| Crystal | Space group | Functional | Shear modulus [GPa] | Young's modulus [GPa] |
|---|---|---|---|---|
| Fe₈BeB₁₅ | P1, No. 1 | DFT-r2SCAN | 228 | 551 |
| half-Heusler TiNiGe | - | DFT-r2SCAN | 94 | 236 |
| Cs₃(CN)₂Cl | P3̄m1, No. 164 | DFT-r2SCAN | 6 | 17 |
| Mg₄Fe₉Cu₂Cd₃Al₁₀ | Pmmm, No. 47 | r2SCAN+rVV10 | 52 | 131 |
| NbFeB₂ | Amm2, No. 38 | DFT-PBEsol | 156 | 393 |
| MgBe6C2N2 | P-4m2 | DFT-r2SCAN | 159 | 370 |
| LiBa3Sc2InAs2O5 | I-4m2 | DFT-r2SCAN | 51 | 126 |
| Ti₂Co₃CuGa₂ | P4₂/mcm, No. 132 | DFT-r2SCAN | 86 | 220 |